Calculated properties

[ωB97X-D3(BJ)] gas-phase proton-transfer reaction SiH3N(CH3)2 + CH3CH2OH → SiH3OCH2CH3 + HN(CH3)2: r(Si–N) of the reacting bond in the first reactant = 1.72 angstrom, Mayer bond order (MBO) of the reactive Si–N bond in the first reactant = 1.11, q(Si) (Hirshfeld, reactant 1) = 0.34 e, R_H–O (reacting bond in reactant 2) = 0.96 angstrom, Mayer bond index for the H-O bond that reacts in the second reactant = 0.98
[B3LYP-D4/C-PCM] first transition state in the aqueous cleavage of the Si-N bond of Si(OH)F2-NHSiH3 (a cluster model of silicon nitride) by two HF, 3 further explicit waters, etchant at 1 mol/L, its parts already together, associative path; at this point: Si-F forms and H transfer: d(Si–N) for the bond to the leaving group = 1.690 angstrom, imaginary frequency magnitude = 171 cm^-1, Si-F distance (forming bond) = 2.322 angstrom, entering group–reaction centre–leaving group angle = 83 degrees
[B3LYP-D4/C-PCM] the intermediate in the aqueous cleavage of the Si-N bond of Si(OPO(OH)2)(OH)2-NHSiH3 (a cluster model of nitride in phosphoric acid) by HF with HCl, 3 further explicit waters, etchant at 1 mol/L, its parts already together, associative path; at this point: adduct: d(Si–N) for the bond to the leaving group = 1.958 angstrom, Si-F bond length (entering group) = 1.689 angstrom, angle subtended at the central atom by the added group and the leaving group = 179 degrees
[B3LYP-D4/C-PCM] second transition structure in the reaction where the HF2⁻ anion cleaves the Si–N bond of Si(NH2)3–NH2 (a molecular model of silicon nitride) in water, 4 further explicit waters, etchant at 1 mol/L, associative path; at this point: Si-N breaks: d(Si–N) for the bond to the leaving group = 2.565 angstrom, imaginary frequency magnitude = 98 cm^-1
[B3LYP-D4/C-PCM] third intermediate in the aqueous cleavage of the Si-N bond of Si(OH)2F-NHSiH3 (a cluster model of silicon nitride) by OH⁻ with N(CH3)4⁺, 3 further explicit waters, etchant at 1 mol/L, its parts already together, associative path; at this point: adduct: d(Si–N) for the bond to the leaving group = 2.086 angstrom
[B3LYP-D4/C-PCM] TS-4 in the aqueous HF etching of silicon nitride, modelled as Si-N bond cleavage in the SiF3-NHSiF3 cluster, 3 further explicit waters, etchant at 1 mol/L, associative path; at this point: Si-N breaks and H transfer: d(Si–N) for the bond to the leaving group = 3.050 angstrom, imaginary frequency magnitude = 55 cm^-1
[ωB97X-D3(BJ)] transition state of the gas-phase ligand exchange Ta((CH3)3CN)(N(CH3)2)3 + SiH2Cl2 → TaH((CH3)3CN)(N(CH3)2)2 + SiHCl2N(CH3)2, along the singlet reaction coordinate: Si-N distance (forming bond) = 2.55 angstrom, Mayer bond index for the forming Si-N bond = 0.22
[ωB97X-D3(BJ)] transition state of the gas-phase ligand exchange Mo(N(CH3)2)4 + Si2H6 → MoH(N(CH3)2)3 + CH3N(CH3)SiH2SiH3, along the singlet reaction coordinate: Si-N distance (forming bond) = 1.91 angstrom, Mayer bond index for the forming Si-N bond = 0.64
[B3LYP-D4/C-PCM] second intermediate for Si-N bond breaking in silicon nitride wet etching (cluster model Si(NH2)F2-N(SiH3)2, aqueous, H2O attack assisted by NH3), 3 further explicit waters, etchant at 1 mol/L, associative path; at this point: adduct: d(Si–N) for the bond to the leaving group = 1.759 angstrom, Si-O bond length (entering group) = 1.692 angstrom, angle subtended at the central atom by the added group and the leaving group = 118 degrees
[B3LYP-D4/C-PCM] the first intermediate in the aqueous cleavage of the Si-N bond of Si(OSi(OH)3)(OH)2-NHSiH3 (a cluster model of nitride with silica on it) by OH⁻ with N(CH3)4⁺, 3 further explicit waters, etchant at 1 mol/L, its parts already together, associative path; at this point: adduct: d(Si–N) for the bond to the leaving group = 1.765 angstrom
[B3LYP-D4/C-PCM] the first transition state in the aqueous cleavage of the Si-N bond of Si(NH2)(OH)2-N(SiH3)2 (a cluster model of silicon nitride) by HF with HCl, 3 further explicit waters, etchant at 1 mol/L, its parts already together, associative path; at this point: Si-F forms: d(Si–N) for the bond to the leaving group = 1.705 angstrom, imaginary frequency magnitude = 142 cm^-1, Si-F distance (forming bond) = 2.452 angstrom, entering group–reaction centre–leaving group angle = 83 degrees
[B3LYP-D4/C-PCM] second transition state in the aqueous cleavage of the Si-N bond of Si(OSiH3)3-NHSiH3 (a cluster model of silicon oxynitride) by HF with H3PO4, 3 further explicit waters, etchant at 1 mol/L, its parts already together, associative path; at this point: Si-N breaks: d(Si–N) for the bond to the leaving group = 2.493 angstrom, imaginary frequency magnitude = 173 cm^-1
[B3LYP-D4/C-PCM] the first intermediate in the aqueous cleavage of the Si-N bond of Si(NHSiH3)2(NH2)-NH2 (a cluster model of silicon nitride) by F⁻ with NH4⁺, 3 further explicit waters, etchant at 1 mol/L, its parts already together, associative path; at this point: adduct: d(Si–N) for the bond to the leaving group = 1.759 angstrom, Si-F bond length (entering group) = 1.745 angstrom, angle subtended at the central atom by the added group and the leaving group = 90 degrees
[B3LYP-D4/C-PCM] third transition state in the aqueous cleavage of the Si-N bond of SiF3-N(SiH3)2 (a cluster model of silicon nitride) by acetic acid, 3 further explicit waters, etchant at 1 mol/L, associative path; at this point: 2 H transfers: d(Si–N) for the bond to the leaving group = 1.815 angstrom, imaginary frequency magnitude = 979 cm^-1
[B3LYP-D4/C-PCM] intermediate in the aqueous cleavage of the Si-N bond of Si(OSi(OH)3)(OH)2-NHSiH3 (a cluster model of nitride with silica on it) by H3PO4 with H3O⁺, 3 further explicit waters, etchant at 1 mol/L, its parts already together, associative path; at this point: adduct: d(Si–N) for the bond to the leaving group = 1.988 angstrom
[B3LYP-D4/C-PCM] the first intermediate in the aqueous cleavage of the Si-N bond of Si(NHSiH3)(OH)2-NHSiH3 (a cluster model of silicon nitride) by F⁻ with NH4⁺, 3 further explicit waters, etchant at 1 mol/L, its parts already together, associative path; at this point: adduct: d(Si–N) for the bond to the leaving group = 1.737 angstrom, Si-F bond length (entering group) = 1.830 angstrom, angle subtended at the central atom by the added group and the leaving group = 87 degrees
[B3LYP-D4/C-PCM] second intermediate in the aqueous cleavage of the Si-N bond of Si(NHSiH3)(NH2)2-NHSiH3 (a cluster model of silicon nitride) by HF with H3PO4, 3 further explicit waters, etchant at 1 mol/L, its parts already together, associative path; at this point: adduct: d(Si–N) for the bond to the leaving group = 1.811 angstrom
[B3LYP-D4/C-PCM] the second transition state in the aqueous cleavage of the Si-N bond of Si(OSi(OH)3)(OH)2-NHSiH3 (a cluster model of nitride with silica on it) by F⁻ with NH4⁺, 3 further explicit waters, etchant at 1 mol/L, its parts already together, associative path; at this point: H transfer: d(Si–N) for the bond to the leaving group = 1.827 angstrom, imaginary frequency magnitude = 659 cm^-1
[B3LYP-D4/C-PCM] second transition structure in the reaction where the HF2⁻ anion cleaves the Si–N bond of Si(OH)3–NHSi(NH2)3 (a molecular model of silicon nitride) in water, 3 further explicit waters, etchant at 1 mol/L, associative path; at this point: Si-N breaks (remark: the vibrations don't confirm a saddle): d(Si–N) for the bond to the leaving group = 2.554 angstrom, imaginary frequency magnitude = 6 cm^-1
[B3LYP-D4/C-PCM] the second intermediate in the aqueous cleavage of the Si-N bond of SiF3-N(SiH3)2 (a cluster model of silicon nitride) by acid hydrolysis with H3O⁺, 2 further explicit waters, etchant at 1 mol/L, associative path; at this point: adduct: d(Si–N) for the bond to the leaving group = 1.856 angstrom, Si-O bond length (entering group) = 1.693 angstrom, angle subtended at the central atom by the added group and the leaving group = 118 degrees
[B3LYP-D4/C-PCM] first intermediate (IM1) in the aqueous reaction of the HF2⁻ ion with SiF3-N(SiH3)2 (silicon nitride cluster model, Si-N cleavage), no further explicit waters, etchant at 1 mol/L, associative path; at this point: adduct: d(Si–N) for the bond to the leaving group = 1.731 angstrom
[B3LYP-D4/C-PCM] second intermediate (IM2) in Si-N bond cleavage by H3PO4(aq) in silicon nitride modeled as the cluster SiF3-NHSiF3, 3 further explicit waters, etchant at 1 mol/L, associative path; at this point: adduct: d(Si–N) for the bond to the leaving group = 1.784 angstrom
[B3LYP-D4/C-PCM] TS1 for Si–N cleavage by H3PO4 in the SiCN cluster model SiF3-NHSi(CH3)3 in aqueous solution, 3 further explicit waters, etchant at 1 mol/L, associative path; at this point: Si-O forms: d(Si–N) for the bond to the leaving group = 1.675 angstrom, imaginary frequency magnitude = 154 cm^-1, Si-O distance (forming bond) = 2.252 angstrom, entering group–reaction centre–leaving group angle = 85 degrees
[B3LYP-D4/C-PCM] wet-etch intermediate for aqueous NH3-aided hydrolytic cleavage of the Si-N bond in Si(CH3)3-NHSiH3, a cluster model of SiCN, 3 further explicit waters, etchant at 1 mol/L, associative path; at this point: adduct: d(Si–N) for the bond to the leaving group = 1.946 angstrom, Si-O bond length (entering group) = 2.000 angstrom, angle subtended at the central atom by the added group and the leaving group = 174 degrees